Computed values

HfNbIn [I4mm], neutral In vacancy, 27-atom cell, from the pure elements
functional: r²SCAN
defect formation energy: 2.26 eV

CrRh2Sn [I4/mmm], neutral Cr vacancy, 32-atom cell, from the pure elements
functional: GGA-PBEsol
defect formation energy: 1.06 eV

La2AgAl7 [P-4m2], neutral La interstitial, 30-atom cell, from the pure elements
functional: GGA-PBEsol
defect formation energy: 3.47 eV

Sc₈P₃S₄ [No. 12], neutral Sc vacancy (V_Sc) (next to 1 P and 4 S), relative to the pure elements, supercell of 30 atoms
functional: DFT-LDA
remark: doubtful: it includes the strain energy of another functional's geometry
defect formation energy: 2.60 eV

Nb₃ReSe₈, neutral Se vacancy (V_Se) (site 3 of 4) in a sheet, relative to the pure elements, supercell of 36 atoms
functional: PET-OMat-S (machine-learned potential)
defect formation energy: 2.61 eV

Hf₃S₄Te₂ [No. 164], neutral antisite Te on the Hf sublattice (Te_Hf) (3-fold site), relative to the pure elements, supercell of 36 atoms
functional: r²SCAN
remark: doubtful: it includes the strain energy of another functional's geometry
defect formation energy: 4.77 eV

MgZn6O7 [Imm2], neutral O vacancy (site 3 of 4), 28-atom cell, from the pure elements
functional: r2SCAN+D3(BJ)-ATM
defect formation energy: 4.17 eV

Y₃RhGa₃Si₂ [No. 157], neutral antisite Ga on the Y sublattice (Ga_Y), relative to the pure elements, supercell of 27 atoms
functional: GGA-PBEsol
defect formation energy: 2.40 eV

Pt4S4Se3Te [Pm], neutral Pt vacancy (site 3 of 4), 24-atom cell, from the pure elements
functional: r2SCAN+D3(BJ)
defect formation energy: 2.74 eV

Zr5ZnSb3 [P63/mcm], neutral Zr vacancy (8-fold site), 36-atom cell, from the pure elements
functional: MACE-MPA-0 (machine-learned potential)
defect formation energy: 1.83 eV

WMoRuNi [No. 47], neutral antisite W on the Ni sublattice (W_Ni), relative to the pure elements, supercell of 32 atoms
functional: HSE
remark: doubtful: it includes the strain energy of another functional's geometry
defect formation energy: 1.82 eV

Ga₇As₅Sb₂ [No. 1], neutral Sb vacancy (V_Sb) (site 2 of 2), relative to the pure elements, supercell of 28 atoms
functional: optB88-vdW
remark: doubtful: it includes the strain energy of another functional's geometry
defect formation energy: 1.80 eV